Compound & Space group & System & Functional & Remark & Result \\
\hline
Fe6In4Si2Tb & No. 191 & - & PBE & - & lattice parameter a 5.178 Å; cell length c 8.753 Å \\
Pt3LiPd & P21/m & - & SCAN & doubtful: it includes the strain energy of another functional's geometry & formation energy -0.36 eV atom⁻¹ \\
Ba3HfO9Pb2 & No. 123 & - & vdW-DF & doubtful & average DOS within approximately ±0.4 eV of the Fermi level 0.059 states/eV per atom \\
GeSiO4 & C2221 & +1% uniaxial strain along [001] & PBEsol & - & conduction-band effective mass 0.52 m0 \\